At the r2SCAN level, SnCo₂Y₂ in Cmmm shows a 44 component of the elastic stiffness tensor in Voigt notation of 47.4 GPa, a 55 component of the elastic stiffness tensor in Voigt notation of 42.4 GPa and a 66 component of the elastic stiffness tensor in Voigt notation of 57.8 GPa.
At the r2SCAN+U level, ordered Ba₀.₅Ca₀.₅CoF₄ in P1̄ shows a 24 component of the elastic stiffness tensor in Voigt notation of -4.6 GPa, a 25 component of the elastic stiffness tensor in Voigt notation of 1.9 GPa, a 26 component of the elastic stiffness tensor in Voigt notation of -7.7 GPa, a 34 component of the elastic stiffness tensor in Voigt notation of -0.6 GPa, a 35 component of the elastic stiffness tensor in Voigt notation of -3.6 GPa and a 36 component of the elastic stiffness tensor in Voigt notation of -4.8 GPa.
According to r2SCAN, Ru2NbIn in P4/mmm has a 11 component of the elastic stiffness tensor in Voigt notation of 322 GPa, a 12 component of the elastic stiffness tensor in Voigt notation of 198 GPa, a 13 component of the elastic stiffness tensor in Voigt notation of 138 GPa, a 33 component of the elastic stiffness tensor in Voigt notation of 317 GPa, a 44 component of the elastic stiffness tensor in Voigt notation of 94.2 GPa and a 66 component of the elastic stiffness tensor in Voigt notation of 112 GPa.
At the r2SCAN+rVV10 level, C₁₂H₈MnN₁₀ in P1̄ shows a 45 component of the elastic stiffness tensor in Voigt notation of 3.1 GPa, a 46 component of the elastic stiffness tensor in Voigt notation of -2.8 GPa and a 56 component of the elastic stiffness tensor in Voigt notation of -1.2 GPa.
According to r2SCAN+rVV10, C10H10CaO8S2 in P-1 has a 11 component of the elastic stiffness tensor in Voigt notation of 28.5 GPa, a 12 component of the elastic stiffness tensor in Voigt notation of 16.2 GPa, a 13 component of the elastic stiffness tensor in Voigt notation of 21.2 GPa, a 22 component of the elastic stiffness tensor in Voigt notation of 40.9 GPa, a 23 component of the elastic stiffness tensor in Voigt notation of 29.0 GPa and a 33 component of the elastic stiffness tensor in Voigt notation of 72.9 GPa.
According to r2SCAN, MgCaLiSiN₃ in C2/m has a 44 component of the elastic stiffness tensor in Voigt notation of 53.1 GPa, a 55 component of the elastic stiffness tensor in Voigt notation of 83.9 GPa, a 66 component of the elastic stiffness tensor in Voigt notation of 71.7 GPa, a 15 component of the elastic stiffness tensor in Voigt notation of -15.0 GPa, a 25 component of the elastic stiffness tensor in Voigt notation of -5.9 GPa and a 35 component of the elastic stiffness tensor in Voigt notation of -1.2 GPa.
According to r2SCAN, CrY₂C₂ in C2/m has a 46 component of the elastic stiffness tensor in Voigt notation of -9.6 GPa.
At the r2SCAN level, NbScN₂ in P6₃/mmc shows a 11 component of the elastic stiffness tensor in Voigt notation of 554 GPa, a 12 component of the elastic stiffness tensor in Voigt notation of 154 GPa, a 13 component of the elastic stiffness tensor in Voigt notation of 130 GPa, a 33 component of the elastic stiffness tensor in Voigt notation of 576 GPa and a 44 component of the elastic stiffness tensor in Voigt notation of 197 GPa.